{"compound": "cubic gallium monoarsenide", "system": "silicon–vacancy defect pair (Si_As–Vac_As), charge -1, spin 1/2, about C1 symmetry, nucleus: As with 4 Ga at 2.44 to 2.48 Å, 2.48 Å from the atom with the most spin", "method": "DD-PBE0 on HSE06 geometries", "remark": "this charge is never the stable one; the isotropic part lacks core polarization", "Fermi contact hyperfine constant of ⁷⁵As [MHz]": 110, "⁷⁵As anisotropic HFCC (A∥ − A_iso)/2 [MHz]": 17.3}